DFT results

bare Mo(110), (cyclopentadienyl)indium adsorbed on a full inhibitor layer of (dimethylamino)trimethylsilane (bound by SiMe3(NMe2) → SiC5H14N* + ½ H2; 2.0 per nm²), less one molecule per cell,, 1.54 nm² cell | r2SCAN+rVV10 | shortest distance from the molecule's In to the surface's Mo: 2.67 Å | vertical distance of the precursor's In above the undisturbed layer's highest heavy atom: -2.5 Å | Bader charge of the adsorbate: -0.81 e